First-principles data

SnC₂N₂Se₂ (P1̄); GW (G₀W₀@r²SCAN); calculated minimum vertical band gap: 3.553 eV
MgCd₄S₃Te₂ (R3m), uniaxial strain ε = +1.5% along [0001]; r2SCAN; V/N: 29.0 Å^3/atom
CdSnAsP (P1); HSE06 (remark: doubtful: it includes the strain energy of another functional's geometry); ΔE vs. I212121 order: 2.585 meV/atom
Sn₃Se₂Te (P3̄m1); optB88-vdW; frequency of the lowest Γ-point optical mode (negative values denote imaginary frequencies): -38.37 cm^-1